Calculated properties

formula; space group; method; result
NaCuTe; P213; r2SCAN+rVV10; "density 4.58 g/cm³; cohesive energy 3.06 eV/atom"
ordered Cs₀.₅Na₀.₅HfTa₁₆Bi₂; P4/mmm, tetragonal; r2SCAN+rVV10; "density 14.95 g/cm³; energy above competing phases 56 meV/atom; cohesive energy 7.33 eV/atom; states at Fermi level 1.05 per eV per atom"
CoIr₃Ga₄; Im3̄m, cubic; r²SCAN; "density 14.08 g/cm³; energy above competing phases 57 meV/atom; cohesive energy 5.05 eV/atom; states at Fermi level 0.25 per eV per atom"
Mg₄Mo₃O₁₂; Pnma, orthorhombic; r2SCAN+U; "density 4.12 g/cm³; energy above competing phases 58 meV/atom"
KSiON; Cmce; r²SCAN; "density 2.70 g/cm³; energy above competing phases 156 meV/atom; cohesive energy 5.01 eV/atom"
ordered K₁.₅Na₀.₅Ni₂Si₂O₇; P312, trigonal; r2SCAN+U; "density 4.12 g/cm³; energy above competing phases 39 meV/atom"
tetragonal thallium indium ditelluride; -; r2SCAN+rVV10; "density 7.27 g/cm³; energy above competing phases -78 meV/atom; cohesive energy 2.98 eV/atom"
ordered PbSnSe₁.₈S₀.₂; Pmc2₁, orthorhombic; vdW-DF3-opt2; "density 7.12 g/cm³; energy above competing phases 23 meV/atom"